Computed values

spinel Sn3N4 in Fd-3m, Sn vacancy, site 16d at 0.5 0.5 0.5; HSE; trap level Et − Ev (0/+): 1.55 eV; trap depth Ec − Et (0/+): 0.08 eV
ferroelectric orthorhombic ZrO2, O-site F, on the 4a site, fractional coordinates 0.13, 0.43, 0.36; r2SCAN with HSE06 band edges (remark: further charges may be stable); no-phonon line energy for hole trapping by the defect in charge state 0: 4.91 eV; structural relaxation energy after a defect of charge 0 captures a hole: 0.79 eV; average phonon energy ⟨ħω⟩ for hole trapping at a defect of charge 0: 66 meV; lower bound on the Huang–Rhys factor S for hole capture in charge state 0: 11.9; classical barrier for nonradiative hole capture in charge state 0: 5.41 eV; free-to-bound emission peak (radiative hole capture, initial q = 0): 4.13 eV
Zr3Se in Pnma, Bi at infinite dilution; r²SCAN (remark: it replaces Se); enthalpy of solution at saturation: 0.55 eV; solute misfit volume: 13.5 Å³ per solute atom
ordered Cd0.2Zn0.8S in P3m1; r²SCAN; shortest Zn–S distance: 2.32 Å; shortest Cd–S distance: 2.48 Å
chalcopyrite ZnSnN2 in I-42d, Zn vacancy; HSE (remark: further charges may be stable); trap level Et − Ev (2-/2+): 1.06 eV; trap depth Ec − Et (2-/2+): 0.11 eV
bulk 2H-MoS2, interstitial Cl diffusion, q = -1; HSE (remark: r2SCAN's barrier changed by -0.26 eV from the smaller supercell to the larger, so it may not be converged in the cell's size; r2SCAN's value in the smaller cell, where this and the later corrections are taken, differs from the larger cell's by 0.25 eV; this method missed its lab check); migration energy barrier Em within the (0 0 1) plane: 1.27 eV
Hg2CaCl6 in P-1; HSE; computed bandgap in the monolayer limit: 4.48 eV
ZrScCuS4 in Imma, (001) slab, terminated by a half layer of Cu over Sc2S4 and, on the other side, terminated by a half layer of Cu over Zr2S4; r²SCAN; mean E_surf: 0.68 J m⁻²; directionally averaged mean tensile surface stress f: 0.0 N/m
6H-Ru2CaBa3O9, (10-10) slab, terminated by a half layer of Ba2Ca2 over O; r²SCAN; vertical relaxation of surface barium (negative towards the centre of the slab): -0.34 Å; vertical relaxation of surface calcium (negative towards the centre of the slab): -0.12 Å
hafnon (HfSiO4), H–vacancy complex (H_i–V_O); PBE0 (remark: the atom fills the vacancy); binding energy (> 0 is attractive) for V_O (q = 0) + H_i (q = +1) ⇌ (V_O-H_i) (q = +1): 2.08 eV
Bi2Se2S in Pnma, Sn on Bi's site, site 4c at 0.01 0.25 0.17; r2SCAN+rVV10 with HSE06 band edges (remark: further charges may be stable); trap level Et − Ev (-/+): 0.67 eV; trap depth Ec − Et (-/+): 0.87 eV
MoKCs2F6 in Fm-3m, (111) slab, terminated by a half layer of K over Cs; r2SCAN+U; offset of occupied surface levels above the VB edge: 0.14 eV; half the trace of the surface stress tensor (tensile positive): 0.3 N/m
Ni2.25Cu0.75Pt in Pm-3m, chemically disordered alloy; r²SCAN; volume per atom: 12.1 A^3/atom
chalcopyrite ZnGeAs2 in I-42d, O on As's site; r2SCAN with HSE06 band edges; trap level Et − Ev (-/0): 0.45 eV; trap depth Ec − Et (-/0): 0.58 eV
BaAs2O6 in C2/c, (021) slab, terminated by 3 O over O; r²SCAN; specific surface energy: 0.49 J m⁻²
ordered Cd0.25Zn0.75O in Pmn21, (100) slab, terminated by CdZnO2 over O, from the bulk band edges; HSE; electron affinity χ: 4.41 eV